crystal; case; functional; shortest bond from adsorbate Ta to surface Co [angstrom]
TaF5 adsorbate on the clean (0001) surface of cobalt; coverage 1.19 per nm², intact; rev-vdW-DF2; 2.71